Crystal & System & Theory & Magnetic moment within the N's atomic spheres (at 37.29 fs) [μB] & Magnetic moment within the N's atomic spheres (at 48.36 fs) [μB] & Magnetic moment within the N's atomic spheres (at 57.92 fs) [μB] & Magnetic moment within the N's atomic spheres (at 69.2 fs) [μB] \\
\hline
TiN(111), with a full layer of O in the places of the next N & recoil ejection of N from the surface, 18.31 eV primary knock-on atom N, 2.18 Å deeper than the outermost atom, 6 N–Ti bonds to the slab, directed along the normal toward vacuum, 0.93 nm² cell, 0 K, one simulation & r2SCAN molecular dynamics & 1.61 & 1.84 & 1.90 & 1.92 \\